Calculated properties

r²SCAN+rVV10 predicts that a film of AuSn₄ (001) on In₄Sn₃O₁₂ (001) has a shortest distance across of 2.04 Å and an interface dipole of -0.816 eV. r²SCAN+rVV10 gives a film of Ti₂AlC (0001) on BaMg₂P₂ (10-11) a shortest distance across of 2.42 Å and an interface dipole of 2.61 eV.